DFT results

When the gas-phase silylation W((CH3)3CN)2(N(CH3)2)2 + SiH4 → W((CH3)3CN)2(N(CH3)2)(SiH3) + HN(CH3)2 is calculated with ωB97X-D3(BJ), the W-Si distance (new bond in the first product) is 2.54 Å, the W-Si Mayer bond order (new bond in the first product) is 1.00, the Hirshfeld charge on the W in the first product is 0.50 e, the H-N distance (new bond in the second product) is 1.01 Å and the H-N Mayer bond order (new bond in the second product) is 0.98.